Within LDA on r2SCAN+rVV10 geometries, an unsupported (100) slab of rutile TiO₂ (space group P42/mnm) containing 6 cation layers (in-plane lattice relaxed, with areas as cut, bare) (remark: not checked against measurements; these methods wrongly put other TiO2 phases below rutile) is found to have an energy relative to the bulk rutile (P42/mnm) phase of 293.9 meV per cation.